Formula, Space group, System, Functional, Remark, Result
rock-salt GaN co-doped with 8.33 at.% Li and 16.7 at.% Si (cation basis), -, "cell and ions relaxed to zero stress, single Ga36Si8Li4N48 SQS cell", r²SCAN, the same calculation in r2SCAN+rVV10 missed its lab check, energy above the wurtzite phase 808.5 meV per formula unit
H interstitial in amorphous In-Hf-O (In:Hf = 5:1), -, 155-atom model no. 5, HISS, a learned potential made the glass; not checked against measurements, "position of the (+1/-1) defect level below the bottom of the conduction band (energetically most favourable site for each charge, hydride centres only at -1) -0.50 eV; depth of the thermodynamic transition level ε(+1/-1) below the CBM, using the most stable site for each charge -0.35 eV"
Ge dangling bond with three Ge back-bonds in the near-interface region of Ge(001) covered by Al2O3, -, "0.7 Å into the Ge from interface 1, the upper (001) face of Ge against Al2O3, total charge 0, reaction: among the atoms of Ge-H + HF, a step that breaks Ge-F, Ge-H, Ge-O, Al-O, O-Al and O-H and forms Ge-O, Ge-O, Ge-F, Al-O, Al-O, Al-F and H-H", r²SCAN, "one path at one site in one model; a more direct path may be much lower; an end point may not be fully relaxed; may include a change elsewhere in the stack; more than one step, with one saddle converged; the path dips below its start; not checked against measurements", activation energy of the forward reaction 1.28 eV
F⁻-induced Si-O bond rupture with NH4⁺ present in the Si(OSiH3)(OH)2-OH cluster model of SiO2 in aqueous media, -, "1 M pre-complexed etchant, +3 explicit H2O, associative route", ωB97M-V/SMD//B3LYP-D4, this method missed its lab check, "product-complex free energy at 25 °C, referenced to the free reactants 18.8 kJ mol⁻¹"
bare RuAl(110), -, "ordered monolayer of the carboxylic acid C12H24O3 (R-COOH → RCOO* + ½ H2, R = 11-hydroxyundecyl), 3.99 molecules per nm², 1 per cell", rev-vdW-DF2, this kind of calculation missed its lab check; r2SCAN+rVV10's magnetism here may be an artefact, "SAM thickness (uncoated surface's top atom to molecules' top atom, H atoms excluded) 13.2 angstrom"
OH-functionalized amorphous SiO2 (4.1 groups/nm²), -, "reaction O-H* + O-Y(OH)2* → (O)2Y(OH)* + H2O (condensation; following O-H* + YCp3 → O-Y(C5H5)2* + CpH and then O-Y(C5H5)2* + H2O → O-Y(C5H5)(OH)* + CpH and then O-Y(C5H5)(OH)* + H2O → O-Y(OH)2* + CpH; the grafted Y is bonded to two O and one OH of the surface), 1.45 nm² supercell", r²SCAN+rVV10, "a surface group had already gained or lost an atom, unlike in the equation; may be largely strain; one patch of a glass that a learned potential made; the starting fragment isn't quite the equation's", "top of the slab's occupied states referenced to vacuum after the step once any gaseous product has left -7.16 eV; vacuum-aligned lowest empty level of the slab after reaction and purge of any gaseous product -1.51 eV; Δμ_z per cell (z outward, surface after the step minus surface before, any gaseous product removed) 0.67 e Å"
amorphous phase of In-Ga-Zn-O with 3:1:1 cation stoichiometry, -, "In atom (bonded to 5 O and 1 H; to 6 O without the defect; 1.97 Å from the defect) at an O vacancy with one H 3.6 Å away (charge -1; as H on metal; the missing O was bonded to 3 In; the metals nearest to the vacant site are Ga at 1.7 Å, In at 1.7 Å, In at 2.3 Å, In at 3.1 Å and In at 3.1 Å)", r²SCAN, "such values missed their lab check, which had only other elements; a learned potential made the glass; it may ionize in a larger cell; metals trap two of the electrons, and in HSE06 such forms are almost never as stable as charge +1", ¹¹⁵In nuclear quadrupole coupling constant (C_Q) -265 MHz; asymmetry η_Q of the quadrupole coupling tensor 0.82
Al in place of Zr paired with a vacancy of O at the 180° domain wall on (010) in polar orthorhombic (Pca21) ZrO2, -, "with the tetragonal pattern reversed and the polar layers in register, which is locally Pbca, charge +1, defect at (0, 0, 0) and (-0.25, -0.25, -0.25) of the non-polar parent's cell, 3-fold O site, one defect per 54 Å² of wall", LDA on r²SCAN+rVV10 geometries, "not checked against measurements; the defect partly reverses its neighbours; the defect changes its form as the wall passes; a layer can be half reversed, so the wall's places are only nominal; a lower form, in which an atom hops or much of the host moves, isn't counted; uncorrected for its images' field, which can attract the wall", "binding energy of the defect to the domain wall, positive for attraction -0.072 eV"
gaseous RuCpMe(CO), -, name: carbonyl(cyclopentadienyl)(methyl)ruthenium, binary-encounter-Bethe (BEB) theory on G0W0 levels//ωB97X-D3(BJ), not checked against measurements, electron-impact total ionization cross section (TICS) at 8 eV 0.0559 Å²; electron-impact total ionization cross section (TICS) at 10 eV 1.05 Å²; electron-impact total ionization cross section (TICS) at 12 eV 2.57 Å²; electron-impact total ionization cross section (TICS) at 15 eV 5.21 Å²; electron-impact total ionization cross section (TICS) at 20 eV 10.5 Å²; electron-impact total ionization cross section (TICS) at 30 eV 18.1 Å²
bare ZrN(100), -, "ordered monolayer of the amine C8H19N (R-NH2 → RNH2*, R = octyl), 4.77 molecules per nm², 1 per cell", rev-vdW-DF2, not checked against measurements, "per-molecule reaction energy ΔE_r (from the uncoated surface and gaseous reactant, ΔE_r < 0 favorable) -1.51 eV; monolayer formation energy per unit area from the uncoated surface and the gas (negative if favourable) -7.2 eV/nm²; work function Φ of the uncoated substrate 2.73 eV"
O vacancy near the interface of HfO2/SiO2 on Si(001), -, "in amorphous HfO2, 1.8 Å away from interface 3, which is the second interface between SiO2 and HfO2, with 3 bonds to Hf", HISS, one site in one model; a lower structure may be missing; the same calculation in HSE06 missed its lab check, U_eff (q = +1) 0.35 eV
added In atom in a-In2O3, -, "+3 charge state, average over supercells", HSE06 on r²SCAN geometries, "not checked against measurements; a learned potential made the glass; may be too low, as a lower state was found", migration barrier over 10 Å from the lowest-energy site 2.11 eV
paired Fe_W and O_Se substitutionals at adjacent sites in free-standing monolayer 2H-WSe2, -, -, HSE06, not checked against measurements, binding energy E_b (isolated defects minus complex) for neutral defects 0.16 eV
MgO, "Fm-3m, cubic", "Ti atom occupying a Mg lattice site paired with a N atom occupying an O lattice site, charge +2, spin 1/2, about C2v symmetry, nucleus: O with 6 Mg at 2.09 to 2.16 Å, 2.91 Å from the atom with the most spin, mean of 2 alike", HSE06, -, a_iso(¹⁷O) -10.5 MHz; A_dip(¹⁷O) (A∥ = A_iso + 2A_dip) -9.40 MHz; ¹⁷O nuclear quadrupole coupling e²Qq/h -1.03 MHz; asymmetry of the EFG tensor 0.25; Voronoi spin population of the atom 0.054 electrons; local s-channel spin population (PAW-sphere projection) 0.002 electrons
(CH3)2NNH2_ads on platinum (111), -, -, optB88-vdW//rev-vdW-DF2, the same calculation in rev-vdW-DF2 missed its lab check, "adsorption energy E_ads (negative = bound) -1.76 eV; formation energy E_f with respect to gaseous CH4, NH3 and H2 1.61 eV"
wurtzite GaN, "P63mc, hexagonal", "N self-interstitial paired with a Fe atom occupying a Ga lattice site, charge +1, spin 5/2, about C1 symmetry, nucleus: Ga with 4 N at 1.94 to 1.95 Å, 3.16 Å from the atom with the most spin", PBEsol on HSE06 geometries, a state with opposed spins is lower; not HSE06's ground state; the isotropic part lacks core polarization, isotropic hyperfine parameter a(⁶⁹Ga) 7.98 MHz; dipolar hyperfine coupling T(⁶⁹Ga) (A∥ = A_iso + 2T) 1.04 MHz
hexagonal BN, -, "B vacancy paired with a C atom occupying a N lattice site, at the measured lattice, charge -1, spin 1/2, about C1 symmetry, nucleus: N with 2 B at 1.47 to 1.59 Å and 1 C at 1.59 Å, 1.59 Å from the atom with the most spin", HSE06, "a lower, rearranged state exists", ¹⁴N A-tensor eigenvalue of smallest magnitude 4.58 MHz; ¹⁴N principal hyperfine coupling constant (middle by magnitude) -5.14 MHz; principal ¹⁴N hyperfine coupling constant of largest magnitude -6.46 MHz; core spin-polarisation contribution to the ¹⁴N Fermi contact term -2.31 MHz
zincblende AsGa, -, "interstitial Au, M_tot = 1 μ_B at q = 0, M_tot = 0 μ_B at q = -1, metastable state at q = -1", HISS, one charge is never the lowest (negative U), ΔQ (0/-1) 6.43 amu^½ Å; maximum displacement of any atom between the q = 0 and q = -1 geometries 0.45 angstrom
fluorinated monoclinic HfO2(-111) surface (18.3 F/nm²), -, "F atom (in a molecule with no bond to the surface; bonded to Cl; F-Cl 1.63 Å) of intact adsorbed ClF3, coverage 0.76 × 10¹⁴ cm⁻²", r²SCAN ΔSCF on r²SCAN+rVV10 geometries, "not checked against measurements; the surface is metastable, as it has a lower form; partly dissociated, with a bond stretched by over 18%; a bond of the surface opens", "initial-state part of the F 1s shift (relative to F bonded to Cl in gaseous ClF3, 1.71 Å from its heavy neighbour) 3.12 eV"
F-terminated Si(110) with one F per top-layer Si atom, -, "etch step (*Si)SiF3 + Cl(g) → *Si• + SiClF3(g) (Cl• breaking the last Si-Si back bond; once the site has reacted with 2 F2), 1.25 nm² surface cell", RPBE//r²SCAN+rVV10, r2SCAN+rVV10 missed its lab check on barriers; a barrierless path may exist; semilocal DFT tends to lower or remove radicals' barriers, "activation barrier relative to the adsorbed state 0.33 eV; barrier for the reverse step, starting from the adsorbed products 4.41 eV; overall activation barrier including product desorption (maximum energy increase from any state to a subsequent one) 0.33 eV"
"BCl3 adsorbed on AlN(10-10), with one F on each top Al and one H on each top N", -, "coverage 1.08 per nm², intact", RPBE-D3//r²SCAN+rVV10, "not checked against measurements; at best metastable, as a reacted form is lower in r2SCAN+rVV10", adsorption energy (negative if bound) -0.39 eV
gaseous TiCpH3, -, name: (cyclopentadienyl)trihydridotitanium, G0W0@ωB97X-D3(BJ)//ωB97X-D3(BJ), not checked against measurements, "ionization energy of occupied level 1, counted from the highest, degenerate levels grouped 9.8 eV; ionization energy of occupied level 2, counted from the highest, degenerate levels grouped 10.2 eV; ionization energy of occupied level 3, counted from the highest, degenerate levels grouped 10.6 eV; ionization energy of occupied level 4, counted from the highest, degenerate levels grouped 13.8 eV; ionization energy of occupied level 5, counted from the highest, degenerate levels grouped 14.1 eV; ionization energy of occupied level 6, counted from the highest, degenerate levels grouped 14.4 eV"
Nb2N, P-31m, Cr migration by the interstitial mechanism, PBEsol on r²SCAN geometries, not checked against measurements, "activation energy for migration within the (001) plane 0.74 eV; migration barrier in all three dimensions 0.99 eV; transition-state solution energy of Cr, highest saddle, vs. elemental bulk Cr 6.09 eV; ΔE (true interstitial − most stable form, on a host atom's site) 0.04 eV; activation energy for migration as a true interstitial, with no stop on a host atom's site 0.70 eV"
clean amorphous InGaZnO4 surface, -, "etch step CHF3(g) → CHF2 (on 1 O) + F (on 1 Ga), with the surface's O-Ga parted (CHF3 breaking its C-F bond), 1.16 nm² surface cell", transition-state theory on RPBE//r²SCAN+rVV10, not checked against measurements; a lower path may exist; one patch of a glass that a learned potential made, "log10 of the pseudo-first-order rate constant in s⁻¹ per free site, from the gas at 1 Torr and 25 °C -29.7; log10 of the pseudo-first-order rate constant in s⁻¹ per free site, from the gas at 1 Torr and 250 °C -15.9; log10 of the pseudo-first-order rate constant in s⁻¹ per free site, from the gas at 1 Torr and 600 °C -8.3"
"clean, distorted cubic TaN(100) surface", -, "Si atom (bonded to 2 H and 2 I, and to N of the surface) of intact adsorbed SiH2I2, coverage 0.65 × 10¹⁴ cm⁻²", r²SCAN on r²SCAN+rVV10 geometries, "the thin slab distorts; the surface is metastable, as it has a lower form; at best metastable, as a reacted form is lower", "ground-state q_Bader(Si) 2.51 e; Si Bader charge (core-hole state, incl. hole charge) 1.62 e; number of electrons gained by the adsorbate on core-hole formation from Bader analysis, which overestimates the charge transfer 0.93"
an O vacancy with added NH near the interface of HfO2 on Si(001), -, "0.3 Å into the amorphous HfO2 from interface 1, the upper (001) face of Si against HfO2", HISS, one site in one model; the passivant doesn't stay bonded at the defect; includes a wider rearrangement of the stack; its depth differs with its charge; the same calculation in HSE06 missed its lab check, "ε(+2/0) − E_VBM, Si 1.23 eV"
In-O cleavage by HCl(aq) in a model of In silicate (cluster: [In(OH)3-OSi(OH)3]⁻), -, "1 M pre-complexed etchant, +3 explicit H2O, new metal-ligand bond forms first", PBE0-D3(BJ)/SMD//B3LYP-D4, "this method missed its lab check; the metal has fewer neighbors than in many solids, so may react far more easily than its film; the metal may hold too few waters; ωB97M-V's barriers on metals are below measured ones; forms with a further bridge, which can be much lower, were left out", largest free energy barrier at 25 °C measured from the reactants or any preceding minimum 21.1 kJ mol⁻¹; log10 of the reaction rate per bond in 1/s from the Eyring equation at 25 °C with the preassociated etchant complex at 1 M 9.1
a-InGaO (In:Ga = 2:1), -, "O atom (bonded to 3 In and 1 Ga; 3.31 Å from the defect) at an O vacancy (charge +2; the missing O was bonded to 4 In; nearest metals In at 2.2 Å, In at 2.3 Å, In at 2.3 Å, In at 2.5 Å and In at 3.6 Å)", r²SCAN, "not checked against measurements; a learned potential made the glass; without the cell's charged background, about 0.2 eV higher per unit of positive charge; with the core hole its sign may differ", "O 1s binding energy shift without final-state effects, relative to the O average in the defect-free film 0.75 eV; defect-induced initial-state shift in the O 1s binding energy of the same atom 0.22 eV"
gas-phase ion-pair formation e⁻ + GeCl3(NMe2) → GeCl3⁻ + NMe2⁺ (rearranged) + e⁻, -, -, ωB97M-V//ωB97X-D3(BJ), not checked against measurements, 0 K thermochemical threshold energy 4.93 eV
initially unpassivated silver (100) surface with fluorine adsorbed to an areal density of 18.1 atoms/nm², -, "removal of one surface atom as Ag(g), 1.33 nm² surface cell", RPBE//r²SCAN+rVV10, "not checked against measurements; a rebuilt layer, which a real surface needn't reach; an upper bound", "E_rem, lowest value among the sites found, any ligands sourced from the surface 2.29 eV"
ordered Ga0.875Al0.125As, "F-43m, cubic", "Pb atom occupying a Ga lattice site, alloy with ordered site occupancy, 4a crystallographic site with 4 adjacent arsenic atoms, 2.46 Å away on average", r²SCAN with HSE06 band edges, "spin-orbit coupling matters here, and is left out; this method missed its lab check", transition level ε(+/0) measured from the VBM 1.27 eV; transition level ε(+/0) measured down from the CBM 0.21 eV
excess bromine atom in a-Ti37Al27C36, -, "mean across simulation boxes, uncorrected for zero-point motion", PBEsol on rescaled r²SCAN geometries, "not checked against measurements; a most stable site has a host atom moved to another place, and a lower one may have been missed; a site's energy may be too low, if the glass itself settled; the chain of hops may not join up in DFT; the glass itself settled at a site, which makes this unsure; for H in metallic glasses such barriers are mostly above the measured ones; a learned potential made the glass", diffusion activation energy E_D 3.22 eV